formula; space group; case; method; remark; theoretical band gap of the perfect crystal [eV]
InSb; No. 216; coherent twin interface on the (111) plane, rotation twin, 3% compression along the plane normal, enthalpy at that constant normal stress, repeat distance 36 Å; TASK on r2SCAN geometries; not checked against measurements; 0.461
InAs; No. 216; hexagonal stacking inclusion, four layers thick, on (111), two interfaces together, periodic repeat of 56 Å; r2SCAN; not checked against measurements; 0.087
SiC; No. 186; SSSF (3,1) on (0001), 4H polytype, Zhdanov notation read towards the Si face, fault repeat distance 50 Å; TASK on r2SCAN geometries; not checked against measurements; 2.961
InP; No. 186; I3 stacking fault, also called T2, on the (0001) plane, repeat distance 55 Å; HSE06 on r2SCAN geometries; -; 1.416
AlP; No. 216; twin lamella with a thickness of 3d (d = interplanar spacing) on (111), two interfaces together, periodic repeat of 57 Å; HSE06 on r2SCAN geometries; not checked against measurements; 2.281
GaN; No. 186; inversion boundary (IDB* model) with (10-10) boundary plane, repeat distance 30 Å; HSE06 on r2SCAN geometries; not checked against measurements; 3.214
BP; No. 216; intrinsic SF on (111), repeat distance 45 Å; HSE06 on r2SCAN geometries; -; 1.959
ZnTe; No. 216; coherent twin interface on the (111) plane, rotation twin, repeat distance 36 Å along the normal; r2SCAN; not checked against measurements; 1.797
ZnO; No. 186; prismatic stacking fault (PSF) on the (11-20) plane, R = 1/2[1-101], 31 Å between successive fault planes; TASK on r2SCAN geometries; not checked against measurements; 2.234